Computed values

Crystal  Space group  Method  Remark  Highest Γ-point phonon frequency [1/cm]
CuAgAl  Imma  PET-MAD-S 1.6 (machine-learned potential)  without LO-TO splitting  325